Simulation summary

HfNb<sub>2</sub>C<sub>2</sub>(01-15) slab in #166 | r2SCAN meta-GGA | electron work function: 4.08 eV
Ta<sub>2</sub>CoSi<sub>2</sub>(31-1) slab in #12 | r2SCAN meta-GGA | electron work function: 4.44 eV
Ti5Si4 in Pnma, (301) surface | DFT (PBEsol) | electron work function: 3.96 eV
pentaniobium trisilicide(310) slab in #140 | r2SCAN meta-GGA | electron work function: 4.02 eV
YHf<sub>2</sub>B<sub>6</sub>(11-21) slab in #191 | r2SCAN meta-GGA | electron work function: 3.78 eV
W<sub>11</sub>Al<sub>4</sub>(032) slab in #2 | r2SCAN meta-GGA | electron work function: 5.00 eV
MgHf<sub>3</sub>N(041) slab in #63 | r2SCAN meta-GGA | electron work function: 3.90 eV
HfWSi(112) slab in #62 | r2SCAN meta-GGA | electron work function: 4.31 eV
AgAu<sub>5</sub>Al(113) slab in #123 | r2SCAN meta-GGA | electron work function: 4.82 eV
YRh<sub>3</sub>In<sub>2</sub>(10-14) slab in #164 | r2SCAN meta-GGA | electron work function: 4.09 eV
Nb3Te in Pm-3n, (110) surface | r2SCAN meta-GGA | electron work function: 3.91 eV
HfWTc<sub>2</sub>(331) slab in #225 | r2SCAN meta-GGA | electron work function: 4.09 eV
Sc<sub>2</sub>AgS(101) slab in #63 | r2SCAN meta-GGA | electron work function: 3.36 eV
Fe<sub>3</sub>GaSi<sub>2</sub>(10-10) slab in #191 | r2SCAN meta-GGA | electron work function: 4.44 eV
Hf<sub>4</sub>GaC<sub>2</sub>(130) slab in #63 | r2SCAN meta-GGA | electron work function: 3.93 eV
MgAg<sub>2</sub>Cd<sub>2</sub>(11-2) slab in #12 | r2SCAN meta-GGA | electron work function: 4.28 eV
Ta4NiAl in P4/nbm, (210) surface, no spin | r2SCAN meta-GGA | electron work function: 4.02 eV
VRh(021) slab in #65 | r2SCAN meta-GGA | electron work function: 4.68 eV
Gd<sub>2</sub>BiO<sub>2</sub>(101) slab in #139 | r2SCAN+rVV10 | electron work function: 3.50 eV
B2 MgRh(210) slab | r2SCAN meta-GGA | electron work function: 4.00 eV
NbZn<sub>5</sub>(001) slab in #123 | r2SCAN meta-GGA | electron work function: 4.37 eV
Ti<sub>3</sub>VMo(010) slab in #11 | r2SCAN meta-GGA | electron work function: 4.47 eV
CeNiGe(11-24) slab in #194 | r2SCAN meta-GGA | electron work function: 3.39 eV
Zr<sub>4</sub>GaP(201) slab in #124 | r2SCAN+rVV10 | electron work function: 3.58 eV